First-principles data

Ag₃HfO₅Rh (space group C2/m) | r²SCAN | computed least direct gap 1.61 eV